Relaxed structures from a DFT study of Ru(EtCp)2 adsorbed on Al/Ru-terminated RuAl(110)

They can include metastable forms and reference structures, such as a clean host or a free molecule. Learned potentials proposed many of the starting structures, and made any amorphous part.

A slab (Al56C14H18Ru57), relaxed in rev-vdW-DF2 with the first 56 atoms held:
145
Lattice="14.6617 0 0 -4.8872 12.0953 0 0 0 27.5" pbc="T T F"
Al 3.665 0 6
Al 10.996 0 6
Ru 1.222 0.864 6
Ru 8.553 0.864 6
Al 6.109 1.728 6
Al 13.44 1.728 6
Ru 3.665 2.592 6
Ru 10.996 2.592 6
Al 1.222 3.456 6
Al 8.553 3.456 6
Ru -1.222 4.32 6
Ru 6.109 4.32 6
Al 3.665 5.184 6
Al 10.996 5.184 6
Ru 1.222 6.048 6
Ru 8.553 6.048 6
Al -1.222 6.912 6
Al 6.109 6.912 6
Ru 3.665 7.776 6
Ru 10.996 7.776 6
Al 1.222 8.639 6
Al 8.553 8.639 6
Ru -1.222 9.503 6
Ru 6.109 9.503 6
Al -3.665 10.367 6
Al 3.665 10.367 6
Ru 1.222 11.231 6
Ru 8.553 11.231 6
Al 0 0 8.116
Al 7.331 0 8.116
Ru 4.887 0.864 8.116
Ru 12.218 0.864 8.116
Al 2.444 1.728 8.116
Al 9.774 1.728 8.116
Ru 0 2.592 8.116
Ru 7.331 2.592 8.116
Al 4.887 3.456 8.116
Al 12.218 3.456 8.116
Ru 2.444 4.32 8.116
Ru 9.774 4.32 8.116
Al 0 5.184 8.116
Al 7.331 5.184 8.116
Ru -2.444 6.048 8.116
Ru 4.887 6.048 8.116
Al 2.444 6.912 8.116
Al 9.774 6.912 8.116
Ru 0 7.776 8.116
Ru 7.331 7.776 8.116
Al -2.444 8.639 8.116
Al 4.887 8.639 8.116
Ru 2.444 9.503 8.116
Ru 9.774 9.503 8.116
Al 0 10.367 8.116
Al 7.331 10.367 8.116
Ru -2.444 11.231 8.116
Ru 4.887 11.231 8.116
Ru 1.225 0.863 10.212
Ru 8.567 0.86 10.215
Al 6.112 1.722 10.206
Al 13.448 1.733 10.203
Ru 3.666 2.59 10.212
Ru 11.003 2.59 10.216
Al 1.223 3.456 10.21
Al 8.556 3.454 10.203
Ru -1.222 4.322 10.213
Ru 6.108 4.318 10.212
Al 3.662 5.181 10.202
Al 10.993 5.182 10.208
Ru 1.214 6.047 10.212
Ru 8.552 6.049 10.212
Al -1.224 6.912 10.212
Al 6.11 6.909 10.207
Ru 3.656 7.774 10.195
Ru 10.996 7.774 10.213
Al 1.22 8.638 10.235
Al 8.554 8.642 10.208
Ru -1.225 9.498 10.213
Ru 6.113 9.509 10.2
Al -3.667 10.367 10.214
Al 3.671 10.37 10.246
Ru 1.228 11.216 10.207
Ru 8.554 11.24 10.211
Al -1.217 12.091 10.202
Al 6.104 12.091 10.232
Al 4.906 8.601 12.241
Al 7.303 0.042 12.295
Ru 4.868 0.859 12.302
Ru 12.251 0.884 12.298
Al 2.436 1.74 12.341
Al 9.788 1.712 12.345
Ru 0 2.593 12.308
Ru 7.34 2.609 12.299
Al 4.89 3.44 12.341
Al 12.216 3.465 12.343
Ru 2.45 4.331 12.304
Ru 9.768 4.31 12.305
Al 0.002 5.176 12.346
Al 7.329 5.192 12.338
Ru 4.878 6.029 12.298
Ru 12.212 6.045 12.306
Al 2.436 6.927 12.312
Al 9.777 6.906 12.338
Ru -0.029 7.758 12.323
Ru 7.338 7.777 12.31
Al -2.459 8.649 12.344
Ru 9.761 9.502 12.309
Al 0.007 10.356 12.321
Al 7.314 10.385 12.311
Ru -2.43 11.24 12.305
Al -4.87 12.089 12.342
Ru 2.456 9.532 12.372
Ru 4.858 11.223 12.407
H 2.919 8.934 14.192
H 5.205 10.537 14.213
H 0.565 8.212 14.694
C 2.995 9.972 14.652
C 4.19 10.813 14.651
H 6.773 8.168 14.917
H 8.812 9.54 15.242
H 0.044 10.534 15.425
H 7.401 10.547 15.635
C 2.137 10.408 15.73
C 4.054 11.749 15.736
C 0.484 8.45 15.778
C 7.974 9.659 15.947
H 9.659 0.433 15.987
H 4.581 6.853 16.04
C 7.101 8.408 15.955
C 0.748 9.932 16.035
H -0.53 8.171 16.096
H 7.705 7.537 16.272
H 1.21 7.812 16.305
C 2.799 11.507 16.373
Ru 4.077 9.703 16.523
C 4.741 7.636 16.782
C 5.894 8.493 16.844
H 8.399 9.863 16.942
H 0.52 10.178 17.085
H 2.397 12.068 17.215
C 3.85 7.983 17.851
C 5.695 9.383 17.956
H 2.904 7.499 18.079
H 6.384 10.16 18.278
C 4.441 9.069 18.577
H 4.02 9.559 19.451

A slab (Al56C14H18Ru57), relaxed in rev-vdW-DF2 with the first 56 atoms held:
145
Lattice="14.6617 0 0 -4.8872 12.0953 0 0 0 27.5" pbc="T T F"
Al 3.665 0 6
Al 10.996 0 6
Ru 1.222 0.864 6
Ru 8.553 0.864 6
Al 6.109 1.728 6
Al 13.44 1.728 6
Ru 3.665 2.592 6
Ru 10.996 2.592 6
Al 1.222 3.456 6
Al 8.553 3.456 6
Ru -1.222 4.32 6
Ru 6.109 4.32 6
Al 3.665 5.184 6
Al 10.996 5.184 6
Ru 1.222 6.048 6
Ru 8.553 6.048 6
Al -1.222 6.912 6
Al 6.109 6.912 6
Ru 3.665 7.776 6
Ru 10.996 7.776 6
Al 1.222 8.639 6
Al 8.553 8.639 6
Ru -1.222 9.503 6
Ru 6.109 9.503 6
Al -3.665 10.367 6
Al 3.665 10.367 6
Ru 1.222 11.231 6
Ru 8.553 11.231 6
Al 0 0 8.116
Al 7.331 0 8.116
Ru 4.887 0.864 8.116
Ru 12.218 0.864 8.116
Al 2.444 1.728 8.116
Al 9.774 1.728 8.116
Ru 0 2.592 8.116
Ru 7.331 2.592 8.116
Al 4.887 3.456 8.116
Al 12.218 3.456 8.116
Ru 2.444 4.32 8.116
Ru 9.774 4.32 8.116
Al 0 5.184 8.116
Al 7.331 5.184 8.116
Ru -2.444 6.048 8.116
Ru 4.887 6.048 8.116
Al 2.444 6.912 8.116
Al 9.774 6.912 8.116
Ru 0 7.776 8.116
Ru 7.331 7.776 8.116
Al -2.444 8.639 8.116
Al 4.887 8.639 8.116
Ru 2.444 9.503 8.116
Ru 9.774 9.503 8.116
Al 0 10.367 8.116
Al 7.331 10.367 8.116
Ru -2.444 11.231 8.116
Ru 4.887 11.231 8.116
Al 10.997 0.004 10.202
Ru 1.22 0.868 10.212
Ru 8.547 0.863 10.213
Al 6.108 1.728 10.209
Al 13.435 1.73 10.206
Ru 3.664 2.589 10.212
Ru 10.984 2.6 10.207
Al 1.221 3.462 10.2
Al 8.553 3.458 10.237
Ru -1.222 4.333 10.21
Ru 6.103 4.314 10.208
Al 3.66 5.18 10.21
Al 10.999 5.189 10.246
Ru 8.551 6.041 10.199
Ru 1.221 6.056 10.214
Al -1.228 6.908 10.232
Al 6.114 6.913 10.214
Ru 3.668 7.771 10.21
Ru 11.005 7.783 10.2
Al 1.231 8.645 10.203
Al 8.545 8.636 10.218
Ru -1.213 9.501 10.213
Ru 6.109 9.502 10.213
Al -3.657 10.373 10.202
Al 3.666 10.365 10.209
Ru 1.221 11.234 10.213
Ru 8.557 11.229 10.211
Al -1.226 12.092 10.209
Al 9.754 6.948 12.241
Al -0.002 0.016 12.341
Ru 12.21 0.846 12.304
Ru 4.887 0.86 12.304
Al 2.454 1.714 12.342
Al 9.767 1.742 12.322
Ru 0.022 2.596 12.296
Ru 7.301 2.574 12.318
Al 12.249 3.413 12.286
Al 4.871 3.457 12.343
Ru 2.427 4.309 12.306
Al -0.01 5.202 12.337
Al 7.343 5.164 12.298
Ru 4.89 6.04 12.297
Al 2.459 6.902 12.342
Ru 0.037 7.795 12.298
Ru 7.312 7.774 12.344
Al -2.426 8.617 12.33
Al 4.877 8.645 12.331
Ru 2.444 9.504 12.31
Ru 9.795 9.524 12.294
Al -0.001 10.376 12.345
Al 7.337 10.357 12.332
Ru -2.448 11.218 12.309
Ru 4.894 11.242 12.3
Al 2.448 12.087 12.345
Ru 9.807 4.33 12.381
Ru 12.2 6.023 12.4
H 9.469 4.918 14.303
H 11.745 6.519 14.273
H 7.23 7.997 14.583
C 10.479 4.629 14.708
C 11.682 5.453 14.658
H 8.005 2.992 14.842
H 7.893 6.407 15.121
H 10.035 1.608 15.303
H 9.51 8.45 15.269
C 7.619 7.417 15.459
C 12.615 4.907 15.608
C 10.685 3.588 15.688
H -1.042 5.284 15.789
C 8.283 2.732 15.884
C 9.777 2.436 15.996
C 8.814 8.141 16.072
H 7.689 1.852 16.169
C 12.009 3.764 16.213
H 6.771 7.323 16.154
H 7.993 3.577 16.527
H 8.473 9.079 16.547
Ru 10.82 5.576 16.66
H 10.016 2.064 17.006
H 12.474 3.119 16.956
C 9.567 7.325 17.084
H -3.1 8.363 17.144
C 10.913 7.576 17.525
H 8.091 5.758 17.753
C 9.081 6.199 17.838
C 11.252 6.616 18.532
C 10.117 5.762 18.725
H -2.459 6.547 19.055
H 10.053 4.933 19.424

A slab (Al56C14H18Ru57), relaxed in rev-vdW-DF2 with the first 56 atoms held:
145
Lattice="14.6617 0 0 -4.8872 12.0953 0 0 0 27.5" pbc="T T F"
Al 3.665 0 6
Al 10.996 0 6
Ru 1.222 0.864 6
Ru 8.553 0.864 6
Al 6.109 1.728 6
Al 13.44 1.728 6
Ru 3.665 2.592 6
Ru 10.996 2.592 6
Al 1.222 3.456 6
Al 8.553 3.456 6
Ru -1.222 4.32 6
Ru 6.109 4.32 6
Al 3.665 5.184 6
Al 10.996 5.184 6
Ru 1.222 6.048 6
Ru 8.553 6.048 6
Al -1.222 6.912 6
Al 6.109 6.912 6
Ru 3.665 7.776 6
Ru 10.996 7.776 6
Al 1.222 8.639 6
Al 8.553 8.639 6
Ru -1.222 9.503 6
Ru 6.109 9.503 6
Al -3.665 10.367 6
Al 3.665 10.367 6
Ru 1.222 11.231 6
Ru 8.553 11.231 6
Al 0 0 8.116
Al 7.331 0 8.116
Ru 4.887 0.864 8.116
Ru 12.218 0.864 8.116
Al 2.444 1.728 8.116
Al 9.774 1.728 8.116
Ru 0 2.592 8.116
Ru 7.331 2.592 8.116
Al 4.887 3.456 8.116
Al 12.218 3.456 8.116
Ru 2.444 4.32 8.116
Ru 9.774 4.32 8.116
Al 0 5.184 8.116
Al 7.331 5.184 8.116
Ru -2.444 6.048 8.116
Ru 4.887 6.048 8.116
Al 2.444 6.912 8.116
Al 9.774 6.912 8.116
Ru 0 7.776 8.116
Ru 7.331 7.776 8.116
Al -2.444 8.639 8.116
Al 4.887 8.639 8.116
Ru 2.444 9.503 8.116
Ru 9.774 9.503 8.116
Al 0 10.367 8.116
Al 7.331 10.367 8.116
Ru -2.444 11.231 8.116
Ru 4.887 11.231 8.116
Al 3.665 -0.001 10.211
Al 10.996 0.002 10.206
Ru 1.22 0.864 10.212
Ru 8.55 0.868 10.216
Al 6.108 1.731 10.213
Al 13.437 1.727 10.211
Ru 3.654 2.591 10.205
Ru 10.995 2.596 10.211
Al 1.213 3.452 10.202
Al 8.547 3.455 10.21
Ru -1.223 4.32 10.211
Ru 6.098 4.323 10.202
Al 3.676 5.192 10.238
Al 11.001 5.191 10.201
Ru 1.223 6.041 10.214
Ru 8.556 6.057 10.2
Al -1.22 6.912 10.211
Ru 3.662 7.765 10.206
Ru 10.998 7.786 10.21
Al 1.22 8.635 10.203
Al 8.544 8.632 10.235
Ru -1.221 9.504 10.211
Ru 6.122 9.504 10.205
Al -3.66 10.373 10.202
Al 3.666 10.37 10.205
Ru 1.221 11.232 10.212
Ru 8.558 11.228 10.215
Al 6.106 6.911 10.258
Al 7.359 5.156 12.245
Al 4.862 8.674 12.24
Al 14.655 0.01 12.345
Ru 4.885 0.866 12.305
Ru 12.21 0.856 12.307
Al 2.444 1.715 12.341
Al 9.774 1.736 12.34
Ru 0.002 2.592 12.309
Ru 7.33 2.582 12.33
Al 12.231 3.446 12.34
Al 4.872 3.461 12.292
Ru 2.414 4.297 12.294
Ru 9.8 4.326 12.289
Al -0.012 5.191 12.343
Ru 12.212 6.044 12.308
Al 2.455 6.896 12.329
Al 9.776 6.93 12.315
Ru 0.014 7.78 12.306
Al -2.427 8.632 12.342
Ru 2.424 9.501 12.297
Ru 9.802 9.521 12.297
Al -0.012 10.374 12.34
Al 7.337 10.355 12.332
Ru -2.452 11.228 12.309
Ru 4.893 11.239 12.304
Al 2.444 12.088 12.342
Ru 4.913 6.046 12.428
Ru 7.319 7.755 12.399
H 6.993 3.194 14.433
C 5.455 7.121 14.684
H 4.681 7.886 14.695
C 6.888 7.376 14.809
H 7.365 8.361 14.835
C 5.233 5.704 14.936
H 4.261 5.236 15.065
C 7.518 6.121 15.164
C 6.513 5.096 15.264
H 8.588 5.969 15.296
H 4.722 2.9 15.459
C 6.774 3.64 15.459
H 5.518 9.867 15.857
H 7.712 3.506 16.021
C 5.63 2.849 16.081
H 5.9 1.788 16.173
H 4.699 11.245 16.617
Ru 6.12 6.672 16.741
C 5.301 10.348 16.822
H 5.383 3.24 17.08
H 3.589 9.113 17.312
H 6.257 10.681 17.252
C 4.554 9.4 17.762
C 5.299 8.149 18.13
H 7.459 8.789 18.232
H 3.647 6.632 18.308
C 4.708 6.863 18.391
C 6.714 8.006 18.352
C 6.986 6.653 18.74
H 4.304 9.94 18.695
C 5.741 5.944 18.768
H 5.604 4.9 19.036
H 7.964 6.241 18.978

A slab (Al56C14H18Ru57), relaxed in rev-vdW-DF2 with the first 56 atoms held:
145
Lattice="14.6617 0 0 -4.8872 12.0953 0 0 0 27.5" pbc="T T F"
Al 3.665 0 6
Al 10.996 0 6
Ru 1.222 0.864 6
Ru 8.553 0.864 6
Al 6.109 1.728 6
Al 13.44 1.728 6
Ru 3.665 2.592 6
Ru 10.996 2.592 6
Al 1.222 3.456 6
Al 8.553 3.456 6
Ru -1.222 4.32 6
Ru 6.109 4.32 6
Al 3.665 5.184 6
Al 10.996 5.184 6
Ru 1.222 6.048 6
Ru 8.553 6.048 6
Al -1.222 6.912 6
Al 6.109 6.912 6
Ru 3.665 7.776 6
Ru 10.996 7.776 6
Al 1.222 8.639 6
Al 8.553 8.639 6
Ru -1.222 9.503 6
Ru 6.109 9.503 6
Al -3.665 10.367 6
Al 3.665 10.367 6
Ru 1.222 11.231 6
Ru 8.553 11.231 6
Al 0 0 8.116
Al 7.331 0 8.116
Ru 4.887 0.864 8.116
Ru 12.218 0.864 8.116
Al 2.444 1.728 8.116
Al 9.774 1.728 8.116
Ru 0 2.592 8.116
Ru 7.331 2.592 8.116
Al 4.887 3.456 8.116
Al 12.218 3.456 8.116
Ru 2.444 4.32 8.116
Ru 9.774 4.32 8.116
Al 0 5.184 8.116
Al 7.331 5.184 8.116
Ru -2.444 6.048 8.116
Ru 4.887 6.048 8.116
Al 2.444 6.912 8.116
Al 9.774 6.912 8.116
Ru 0 7.776 8.116
Ru 7.331 7.776 8.116
Al -2.444 8.639 8.116
Al 4.887 8.639 8.116
Ru 2.444 9.503 8.116
Ru 9.774 9.503 8.116
Al 0 10.367 8.116
Al 7.331 10.367 8.116
Ru -2.444 11.231 8.116
Ru 4.887 11.231 8.116
Ru 1.225 0.864 10.211
Ru 8.566 0.861 10.214
Al 6.111 1.723 10.206
Al 13.447 1.733 10.204
Ru 3.666 2.59 10.212
Ru 11.002 2.59 10.215
Al 1.223 3.456 10.21
Al 8.556 3.454 10.203
Ru -1.223 4.322 10.213
Ru 6.108 4.319 10.212
Al 3.662 5.181 10.202
Al 10.993 5.183 10.209
Ru 1.214 6.047 10.212
Ru 8.552 6.049 10.212
Al -1.224 6.912 10.212
Al 6.11 6.91 10.207
Ru 3.656 7.774 10.196
Ru 10.996 7.775 10.213
Al 1.22 8.639 10.235
Al 8.553 8.643 10.207
Ru -1.225 9.498 10.213
Ru 6.112 9.509 10.2
Al -3.667 10.367 10.213
Al 3.671 10.37 10.247
Ru 1.228 11.216 10.207
Ru 8.554 11.24 10.212
Al -1.217 12.091 10.202
Al 6.104 12.091 10.232
Al 4.906 8.603 12.244
Al 7.301 0.043 12.293
Ru 4.868 0.86 12.301
Ru 12.251 0.886 12.298
Al 2.435 1.741 12.341
Al 9.787 1.714 12.345
Ru -0.001 2.594 12.308
Ru 7.339 2.611 12.299
Al 4.889 3.441 12.34
Al 12.215 3.466 12.343
Ru 2.449 4.332 12.304
Ru 9.767 4.311 12.305
Al 0.001 5.177 12.346
Al 7.329 5.194 12.339
Ru 4.878 6.031 12.298
Ru 12.212 6.046 12.306
Al 2.436 6.927 12.312
Al 9.777 6.907 12.338
Ru -0.029 7.759 12.323
Ru 7.339 7.779 12.309
Al -2.46 8.65 12.344
Ru 9.759 9.503 12.309
Al 0.006 10.357 12.322
Al 7.312 10.387 12.313
Ru -2.431 11.24 12.305
Al -4.871 12.09 12.341
Ru 2.455 9.532 12.373
Ru 4.856 11.224 12.408
H 2.922 8.941 14.206
H 5.185 10.571 14.225
C 4.161 10.842 14.648
H 0.565 8.196 14.697
C 2.98 9.981 14.657
H 6.788 8.271 14.971
H 8.799 9.686 15.286
H 0.012 10.511 15.418
C 2.108 10.421 15.721
H 7.365 10.671 15.653
C 4.001 11.796 15.714
C 0.489 8.436 15.781
H 9.589 0.497 15.956
C 7.107 8.531 16.006
C 7.954 9.8 15.984
C 0.727 9.923 16.03
H 4.623 6.921 16.105
H -0.517 8.139 16.109
H 7.729 7.677 16.335
H 1.231 7.814 16.303
C 2.746 11.543 16.348
Ru 4.056 9.765 16.539
C 4.761 7.719 16.835
C 5.895 8.601 16.89
H 8.369 10.028 16.977
H 0.496 10.171 17.08
H 7.215 0.018 17.175
C 3.856 8.063 17.893
C 5.671 9.505 17.987
H 2.918 7.564 18.123
H 6.34 10.301 18.3
C 4.419 9.174 18.605
H 3.982 9.668 19.468
